r2SCAN predicts that tetragonal CeNiPdP2 (space group P4/nmm, no. 129) has a dNN(Ni–P) of 2.28 Å, a dNN(Pd–P) of 2.50 Å and a dNN(Ce–P) of 3.03 Å.

r2SCAN gives rhombohedral Na2MgP2O7 (space group R32, no. 155) a dNN(P–O) of 1.51 Å, a dNN(Mg–O) of 2.07 Å and a dNN(Na–O) of 2.46 Å.

r2SCAN gives Zr9Mo4Fe (space group P63/mmc) a dNN(Zr–Fe) of 2.58 Å, a nearest-neighbour spacing d(Mo–Mo) of 2.68 Å and a dNN(Zr–Mo) of 2.93 Å.

r2SCAN gives tetragonal AgCuPdF6 (space group P42nm, no. 102) a dNN(Cu–F) of 1.92 Å, a dNN(Pd–F) of 2.10 Å and a dNN(Ag–F) of 2.22 Å.

r2SCAN+rVV10 predicts that Tl2ErBr5 (space group C2/c) has a dNN(Er–Br) of 2.71 Å and a dNN(Tl–Br) of 3.16 Å.

r2SCAN gives Ba2Ta2TeO10 (space group Pbca) a dNN(Ta–O) of 1.81 Å, a dNN(Te–O) of 1.90 Å and a dNN(Ba–O) of 2.74 Å.

r2SCAN predicts that LaFeBC (space group P4/nmm) has a dNN(B–C) of 1.48 Å, a dNN(Fe–B) of 2.28 Å and a dNN(La–C) of 2.68 Å.

r2SCAN gives Ac6TcO12 (space group R-3) a dNN(Tc–O) of 1.95 Å and a dNN(Ac–O) of 2.42 Å.

r2SCAN gives Ca2NiZn3Ga4 (space group P-4m2) a dNN(Ni–Ga) of 2.44 Å, a dNN(Zn–Ga) of 2.44 Å and a dNN(Ca–Zn) of 3.19 Å.

r2SCAN predicts that rhombohedral Cu3Cr4S8 (space group R3m, no. 160) has a dNN(Cu–S) of 2.19 Å and a dNN(Cr–S) of 2.34 Å.

r2SCAN+U predicts that Ti7W6O30 (space group P1) has a dNN(W–O) of 1.78 Å and a dNN(Ti–O) of 1.82 Å.

r2SCAN+rVV10 gives hexagonal Sr2Au2BiSb (space group P-6m2, no. 187) a dNN(Au–Bi) of 2.75 Å, a dNN(Au–Sb) of 2.75 Å and a dNN(Sr–Sb) of 3.48 Å.

r2SCAN gives tetragonal Zr3Au4 (space group I4/mmm, no. 139) a dNN(Zr–Au) of 2.89 Å.

r2SCAN+rVV10 predicts that triclinic C4H9NaO7 (space group P-1, no. 2) has a dNN(H–O) of 0.97 Å, a dNN(H–C) of 1.09 Å, a dNN(C–O) of 1.23 Å and a dNN(Na–O) of 2.34 Å.

r2SCAN gives trigonal Sr2Mg12In7 (space group P-3, no. 147) a dNN(Mg–In) of 2.93 Å and a dNN(Sr–In) of 3.52 Å.

r2SCAN+rVV10 gives AgSn2GeAs4 (space group I-42m) a dNN(Ge–As) of 2.47 Å, a dNN(Ag–As) of 2.59 Å and a dNN(Sn–As) of 2.67 Å.

r2SCAN predicts that orthorhombic La2CeCuS5 (space group Cmc21, no. 36) has a dNN(Cu–S) of 2.28 Å, a dNN(Ce–S) of 2.77 Å and a dNN(La–S) of 2.94 Å.

r2SCAN predicts that La3GaAl3 (space group C2/m) has a nearest-neighbour spacing d(Al–Al) of 2.64 Å, a dNN(Ga–Al) of 2.64 Å and a dNN(La–Al) of 3.23 Å.

r2SCAN predicts that Ti4CoC2 (space group Cmcm) has a dNN(Ti–C) of 2.12 Å and a dNN(Ti–Co) of 2.37 Å.

r2SCAN gives tetragonal WMnIr2 (space group I4/mmm, no. 139) a dNN(Mn–Ir) of 2.71 Å and a dNN(W–Ir) of 2.71 Å.

r2SCAN gives Rb2NbF6 (space group P-3m1) a dNN(Nb–F) of 1.99 Å and a dNN(Rb–F) of 2.89 Å.

r2SCAN predicts that rhombohedral Y3ThRu4 (space group R-3m, no. 166) has a dNN(Th–Ru) of 2.86 Å and a dNN(Y–Ru) of 2.92 Å.

r2SCAN predicts that TaCr2 (space group P63/mmc) has a nearest-neighbour spacing d(Cr–Cr) of 2.39 Å and a dNN(Ta–Cr) of 2.84 Å.

r2SCAN+rVV10 gives Co2MnNb4Se12 (space group C2/m) a dNN(Co–Se) of 2.34 Å, a dNN(Mn–Se) of 2.40 Å and a dNN(Nb–Se) of 2.52 Å.